Co2Ag2Cu3 (C2/m)
functional: MACE-MPA-0 (machine-learned potential)
K_0: 115 GPa

Cd1 Hg2 Te4 Zn1 (Cm)
functional: Stillinger-Weber (force field)
K_0: 45 GPa